Simulation summary

r²SCAN run on Rb2Au3Tl [Pmma], r2SCAN-relaxed structure, a < b < c finished: ρ₀λ product along a (constant mean free path approximation) = 66.8 ×10⁻¹⁶ Ω m², (ρ₀λ)_b, constant mean free path = 138 ×10⁻¹⁶ Ω m², resistivity–mean free path product for transport along c, constant-λ approximation = 130 ×10⁻¹⁶ Ω m², ρλ product (constant mean free path, from the direction-averaged conductivity) = 100 ×10⁻¹⁶ Ω m²
LAK run on La6Ge3I5 [C2/m], structure optimized with r2SCAN, axes chosen so that a > c > b (remark: without dispersion, so weakly bound layers or chains may lie too far apart) finished: ρλ product (constant mean free path, from the direction-averaged conductivity) = 73.4 ×10⁻¹⁶ Ω m²
r2SCAN+SOC run on LiPt7 [Fm-3m] (remark: not checked against measurements) finished: ρ₀λ product (constant mean free path approximation) = 6.28 ×10⁻¹⁶ Ω m²
LAK run on Lu3BC3 [Cmcm], r2SCAN-relaxed structure, a < b < c finished: ρ₀λ product along a (constant mean free path approximation) = 61.6 ×10⁻¹⁶ Ω m², (ρ₀λ)_b, constant mean free path = 61.1 ×10⁻¹⁶ Ω m², resistivity–mean free path product for transport along c, constant-λ approximation = 65.9 ×10⁻¹⁶ Ω m², ρλ product (constant mean free path, from the direction-averaged conductivity) = 62.8 ×10⁻¹⁶ Ω m²